Simulation summary

When Sn2Co4YGe4 (space group I-42m, no. 121) is calculated with r²SCAN, the lattice constant a is 6.541 angstrom, the unit-cell parameter c is 8.351 angstrom, the volumetric mass density is 7.925 g/cm3, the mean nearest-neighbor separation is 2.398 angstrom and the minimum nearest-neighbour distance is 2.278 angstrom. When a sheet of Ti2STe3 (space group Pm) (1 layer) is calculated with HSE06+D3(BJ) (remark: doubtful), the E_vac − E_F is 4.8 eV. When the (0 0 1) face of K2NiF4-type CrSr2O4 (6.3 Å thick film) is calculated with r²SCAN, the mean nearest-neighbor separation is 2.120 angstrom, the slab thickness between the outermost nuclei is 3.920 angstrom and the minimum nearest-neighbour distance is 1.893 angstrom. We ran MS-PBEl on InAg2Au3 (space group P-6m2, no. 187) and found that its near-Fermi-level density of states (DOS, window half-width ≈ 0.4 eV) is 0.307 states/eV per atom. We ran r²SCAN on a (110)-oriented film of BiSnGa (~12 Å thick, outermost Ga replaced by Al) and found that its calculated band-gap energy is 0.0 eV. When a Pd-on-Cu substitution (Pd_Cu) (site 3 of 3) in Cu3CoY4 (space group Pmm2, no. 25) (substituted fraction x = 1/12) is calculated with r²SCAN, the substitution energy E_sub is -1.4 eV. We ran PBEsol on the (1 1 0) face of MgCa4 (space group I4/m, no. 87) (20.3 Å thick film) and found that its surface energy per unit area is 0.6 J/m². We ran mBEEF on Ag3Rh2Mg4 (space group P-3m1, no. 164) (remark: doubtful: it includes the strain energy of another functional's geometry) and found that its ΔE_f is -0.4 eV atom⁻¹.